RPBE//rev-vdW-DF2 run on the reaction Mo(NH2)(PF3)2* → Mo(NH)(PF3)2* + H* on Mo/N-terminated β-Mo2N(001) (remark: this method puts whole depositions too far uphill) finished: reaction energy (each species adsorbed separately) = -0.06 eV
rev-vdW-DF2 run on decomposition of surface-bound N2H4 to surface-bound NH2NH and H on Rh(211) with 2.8 coadsorbed CH2CHCH2 per nm², 1.07 nm² of surface per periodic cell (remark: not checked against measurements; the layer rearranges into a higher form than its reference, and a lower one may exist) finished: reaction energy (each species adsorbed separately) = -0.20 eV
rev-vdW-DF2 run on breakdown of SiBr(CH3)3 already adsorbed on tungsten (110) into SiBr(CH3)2* and CH3* (remark: not checked against measurements) finished: reaction energy (each species adsorbed separately) = 0.88 eV
r²SCAN+rVV10//rev-vdW-DF2 run on CHC* → CH* + C* on Al/Co-terminated CoAl(110) (remark: not checked against measurements; the slab's lower magnetic state isn't used) finished: reaction energy (each species adsorbed separately) = -0.19 eV
r²SCAN+rVV10//rev-vdW-DF2 run on the reaction CH3CH2I* → C2H5* + I* on Ru(0001) precovered with 1.9 (MeCp) per nm², 1.59 nm² cell (remark: not checked against measurements) finished: reaction energy (each species adsorbed separately) = -1.88 eV
optB88-vdW//rev-vdW-DF2 run on the reaction TiCl4* + SiH3* → TiCl3* + SiH3Cl* on Si/Ti-terminated C54-TiSi2(131) (axes a < b < c) (remark: this method puts whole depositions too far uphill) finished: reaction energy (each species adsorbed separately) = 0.00 eV
RPBE//r²SCAN+rVV10 run on fluorinated bixbyite In2O3(111) with 3.4 F/nm², ligand transfer F* + GaCl3 → Cl* + GaFCl2, which hands Cl to a top In atom (originally bonded to 3 O and 3 F), simulation cell with a 1.78 nm² cross-section parallel to the surface (remark: not checked against measurements) finished: reaction energy (from the separated reactants to the separated products) = 0.15 eV, reaction energy (from the separated reactants to the adsorbed products, before desorption) = -0.74 eV, desorption energy of the gaseous product = 0.88 eV
RPBE//rev-vdW-DF2 run on the reaction CC(O)CHC(CF2)O* → CC(O)CHC(CF)O* + F* on Al/Cu-terminated η2-CuAl(001) (axes b < c < a) (remark: not checked against measurements; the surface itself rearranges) finished: reaction energy (each species adsorbed separately) = -1.39 eV
r²SCAN+rVV10//rev-vdW-DF2 run on surface step SiH3CH3* → CH3* + SiH3* on Si-terminated tetragonal MoSi2(112) with a preadsorbed I coverage of 5.6 nm⁻², 1.24 nm² of surface per periodic cell (remark: not checked against measurements; the surface itself rearranges; the search may have missed a lower arrangement of the layer) finished: reaction energy (each species adsorbed separately) = 0.25 eV
rev-vdW-DF2 run on Al(C2H5)2(Cp)* → Al(C2H5)(Cp)* + C2H5* on the Al/Ru-terminated RuAl(110) surface (remark: this method puts whole depositions too far uphill; an adsorbate's ring lies on the surface, and has nearly left its metal) finished: reaction energy (each species adsorbed separately) = -0.27 eV
rev-vdW-DF2 run on Al(N(CH3)2)(CH3)_ads → Al(CH3)_ads + N(CH3)2_ads on Al-terminated D023-ZrAl3(110) (remark: this method puts whole depositions too far uphill) finished: reaction energy (each species adsorbed separately) = -0.07 eV
HSE06-D3(BJ)//r²SCAN+rVV10 run on fluorinated alpha-Al2O3(0001), 15.3 F/nm², ligand transfer F* + SnCl4 → Cl* + SnFCl3, which hands Cl to a top Al atom (originally bonded to 3 O and 3 F), simulation cell with a 1.37 nm² cross-section parallel to the surface (remark: not checked against measurements; a surface atom is also pulled from its site) finished: reaction energy (from the separated reactants to the adsorbed products, before desorption) = 2.10 eV
r²SCAN on r²SCAN+rVV10 geometries run on non-crystalline SiBCN with 8 atom % H (represented by Si28B24N54C8H10), reaction Si-N + HBr → Si-Br + H-N of one molecule with one Si-N bond, at one 1.77 Å bond picked for a low transition state and for a low product, with the attacked Si bonded to 3 N and 1 C, and the leaving N to 1 H, 1 B and 1 Si at angles of 108° and 146° to the bond (remark: the same calculation in r2SCAN+rVV10 missed its lab check on reaction energies; the glass is a bond-switching model; other bonds change too; this glass's gap and easiest reactions may be those of defects; the molecule splits at another bond first) finished: reaction energy (from the free gas and the empty glass, negative if favourable) = -0.93 eV
r²SCAN+rVV10//rev-vdW-DF2 run on decomposition of surface-bound CH3OH to surface-bound CH3O and H on Mo(110) with 1.7 coadsorbed C6H6 per nm², 1.75 nm² of surface per periodic cell (remark: not checked against measurements) finished: reaction energy (each species adsorbed separately) = -1.67 eV
HSE06-D3(BJ)//r²SCAN+rVV10 run on Si0.5Ge0.5(100)(2×1) with one Cl per dimer atom, etch step Cl(g) → Cl (on its neighbour Si), with none of the surface's bonds parted (the first reaction of Cl• near the Ge-Si back bond of (*Si)2(*SiCl)GeCl), near the site: one Si atom starts bonded to Si at 2.35, Ge at 2.38, Ge at 2.40, Ge at 2.40 Å, 1.22 nm² cell (remark: not checked against measurements; its electronic state is in doubt; one random arrangement of the alloy; without the halogen atom's spin-orbit coupling) finished: reaction energy (from the separated reactants to the product) = -1.59 eV
r²SCAN+rVV10//rev-vdW-DF2 run on reaction cyclo[C(CH)CCHCHCH]* → cyclo[CCCHCHCH]* + CH* on Si-terminated ZrSi2(021) (axes c < a < b) (remark: not checked against measurements) finished: reaction energy (each species adsorbed separately) = 0.04 eV